Task: estimate the DFT-r2SCAN result for the V_Si^{×} defect (site 2 of 2) in Ge7Si2C3 (space group Cm, no. 8) (36-atom host supercell, chemical potentials taken from the elemental phases).
Answer: formation energy 1.54 eV

Task: estimate the DFT-r2SCAN result for CaLaNi4Ge2(11-20) surface (space group P-6m2, no. 187) (6.1 Å thin film).
Answer: mean distance to the nearest neighbour 2.454 Å, distance between the film's outermost nuclei 4.787 Å and shortest distance between two atoms 2.327 Å

Task: estimate the HISS result for CoNi2Al2(001) surface (space group I4/mmm, no. 139) (21.5 Å thin film).
Answer: density of states within about 0.2 eV of the Fermi level 0.284 states/eV per atom

Q: What does HSE12s give for the (100) surface of TaW5 (space group C2/m) (4.8 Å film)?
A: The density of states within about 0.2 eV of the Fermi level is 1.075 states/eV per atom.

Task: estimate the DFT-r2SCAN result for CsK2Cl3 (space group Immm, no. 71).
Answer: electron effective mass 0.45 electron masses

Task: estimate the DFT-HSE06 result for ZrNiGe(10-10) surface (space group P6_3mc, no. 186) (7.1 Å thin film).
Answer: density of states within about 0.2 eV of the Fermi level 0.385 states/eV per atom

Q: What does PET-OMat-S (machine-learned potential) give for the Fe_Ta defect in L12 TaRh3 (1 out of 8)?
A: The substitution energy is 2.65 eV.

Q: What does rVV10 give for Si2Se (space group Cmcm)?
A: The volume is 23.4 Å³ per atom.

Q: What does DFT-r2SCAN give for Sc3As2Se(010) surface (space group Immm, no. 71) (10.8 Å thin film)?
A: The calculated band gap is 0.00 eV.

Q: What does DFT-HSE06 give for the Mo_Ta defect in Ti5Ta (space group P-62m, no. 189) (1 out of 6)?
A: The density of states within about 0.4 eV of the Fermi level is 0.944 states/eV per atom.

Task: estimate the DFT-HSE06 result for the (100) surface of Ir4Al (space group I4/m) (9.0 Å film).
Answer: calculated band gap 0.00 eV

Q: What does DFT (LDA) give for GaB2As2Sb(100) surface (space group Imm2, no. 44) (5.3 Å thin film) (remark: doubtful: it includes the strain energy of another functional's geometry)?
A: The surface energy is 1.00 J/m².